DFT results

ordered In₀.₅Ga₁.₅S₃ (No. 146), point defect In_Ga⁰ (site 3 of 3), 30-atom cell by LDA (remark: doubtful: the result may owe much to the strain of another method's geometry) → calculated gap between the highest occupied and lowest unoccupied levels 0.101 eV
WPtPd (No. 44), under -1.2% of biaxial strain in the (001) plane (on the ordered crystal's own axes) by PBEsol → density of states within about 0.4 eV of the Fermi energy 0.518 states/eV per atom
GdPd2P2 (I4/mmm) by PBE+U → calculated band gap Eg 0.00 eV
6H-ZnS (P63mc), (10-10) surface, 7.5 Å film by PBEsol → electron affinity (EA) 3.99 eV [experimental value: ZnS (cubic, F-43m): electron affinity 3.9 eV (298 K)]